Cd3STe2 in Imm2, #44, -2% biaxial strain parallel to (001) by PBEsol → E_strain 3.662 meV/atom, direction-averaged in-plane stress σ_ip (positive for tension) -0.896 GPa